DFT results

Calculations on trigonal Mg6Pt2Ag (10-10) [P-3m1, No. 164] (slab thickness = 15.9 Å) with r2SCAN+SOC (remark: doubtful: it includes the strain energy of another functional's geometry) yield a surface energy of 1.06 J/m2. Calculations on tetragonal Ni4Pt4Cu [I4/mmm, No. 139] with LDA yield a net moment of 0.34 μB/atom. Calculations on rhombohedral Sr2RhZn (11-20) [R3m, No. 160] (slab thickness = 8.6 Å) with GGA-PBEsol (remark: doubtful) yield a density of states within about 0.2 eV of the Fermi level of 0.670 states/eV per atom. With HISS, we obtain for the (110) surface of K3NbO2S2 [Fmm2] (6.9 Å film) a calculated smallest direct gap of 4.378 eV. With MACE-MPA-0 (machine-learned potential), we obtain for V_C^{0} (site 1 of 2) in monoclinic Y8C4Bi [C2/m, No. 12] (26-atom simulation cell, with respect to the elemental phases) a defect formation energy of 1.11 eV. Calculations on Ba_K (9-fold site) in triclinic K2HZnSbS4 [P-1, No. 2] (1-in-8 replacement) with PBEsol+D3 (remark: doubtful: it includes the strain energy of another functional's geometry) yield a substitution energy of -0.99 eV. With HSE, we obtain for the (101) surface of PdAg4Zn5 [P4/mmm] (6.0 Å film) a calculated band gap of 0.00 eV. Calculations on Sn_Zr (6-fold site) in hexagonal Zr3AlN2 [P63/mmc, No. 194] (1-in-24 replacement) with PET-OMat-S (machine-learned potential) yield a substitution energy of 6.36 eV. With LDA, we obtain for tetragonal Ti2ZnGa [P4/mmm, No. 123] a density of states within about 0.4 eV of the Fermi level of 0.868 states/eV per atom. Calculations on Si substituting for Ga in Ga4As3Sb [I-42m] (1 in 20) with LDA (remark: doubtful: it includes the strain energy of another functional's geometry) yield a substitution energy of 1.24 eV. With HSE, we obtain for the (11-20) surface of Mg2NiSi [P63/mmc] (4.1 Å film) (remark: doubtful) a work function of 3.76 eV. With r²SCAN, we obtain for In_Al (site 3 of 5) in tetragonal TiAl3 (titanium trialuminide) [I4/mmm, No. 139] (4.17% In substitution) a density of states within about 0.4 eV of the Fermi level of 0.365 states/eV per atom.